First-principles data

Crystal  Case  Theory  Remark  Ionisation energy [eV]
WS2  ultrathin sheet, bilayer, parallel stacking, S over W  PBE+D3(BJ)  doubtful  5.28
GaSe  ultrathin sheet  rev-vdW-DF2  -  6.03
SnZnTe2  ultrathin sheet, bilayer, 180° twist, Te above a hollow site  HSEsol  doubtful  6.18
GeBi2Te4  ultrathin sheet, bilayer, parallel stacking, Te over Te  PBE  -  4.86
PbI2  ultrathin sheet, double layer, interlayer rotation 180°, I–I eclipsed across the interface  LDA  -  6.23
Sb2Se2Te  sheet, two layers, turned 180°, Se over Sb  LDA  doubtful  4.88
MoSe2  sheet, two layers, parallel, Se over Se  LDA  -  5.55
Ga2SeS  sheet, two layers, turned 180°, S over a hollow  HSE06@PBE  doubtful  5.85